Computed values

## Al2B3N5 in Cm
PBEsol results
heat of formation: -1.1 eV atom⁻¹

## Pb2CoVO6 in C2/m
PBE+U results
heat of formation: -1.7 eV atom⁻¹

## As2Br2SbV in P-6m2
PBE+D3(BJ) results
heat of formation: -0.2 eV atom⁻¹

## zinc tin arsenide (ZnSnAs2) in R3m
PET-OMat-S (machine-learned potential) results
heat of formation: -0.2 eV atom⁻¹
measured: ZnSnAs2 (I-42d): formation enthalpy = -58.6 kJ/mol

## vanadium titanium silicide (VTi2Si6) in Fmmm
PBE results
heat of formation: -0.4 eV atom⁻¹

## hafnium vanadium oxide (HfVO4) in Pmn21
SCAN results
remark: doubtful: it includes the strain energy of another functional's geometry
heat of formation: -3.3 eV atom⁻¹

## BAlN2 in P3m1
rSCAN results
heat of formation: -1.2 eV atom⁻¹

## Cu2Ga2S3Se in C2
vdW-DF-C09 results
heat of formation: -0.7 eV atom⁻¹

## intermetallic CoPd2Ni in Pmm2
PET-OMat-S (machine-learned potential) results
heat of formation: 0.0 eV atom⁻¹

## intermetallic Fe2Co3Ni3 in P-4m2
RPBE results
heat of formation: -0.1 eV atom⁻¹

## scandium hafnium niobium oxide (ScHf2NbO8) in Cmm2
r2SCAN results
remark: doubtful: it includes the strain energy of another functional's geometry
heat of formation: -3.6 eV atom⁻¹

## intermetallic RhAl3 in R-3m
AM05 results
heat of formation: -0.4 eV atom⁻¹

## scandium niobium oxide (ScNbO4) in Cmmm
LAK results
remark: doubtful: it includes the strain energy of another functional's geometry
heat of formation: -3.3 eV atom⁻¹

## CdPbSSe in R3m
WC results
heat of formation: -0.4 eV atom⁻¹

## ordered SnS0.5Se0.5 in Pmn21
rev-vdW-DF2 results
heat of formation: -0.5 eV atom⁻¹

## indium gallium aluminum nitride (In4GaAlN6) in Cm
PBEsol results
heat of formation: -0.4 eV atom⁻¹